First-principles data

| Compound | Space group | System | Method | V/N [Å^3/atom] |
|---|---|---|---|---|
| ZrI4 (zirconium tetraiodide) | P-43m | -2% isotropic strain within the (001) plane | rev-vdW-DF2 | 45.2 |
| Fe3Co2Pd2 | R3m | uniaxially strained by -3.6% along [0001] | SevenNet-0 (machine-learned potential) | 13.1 |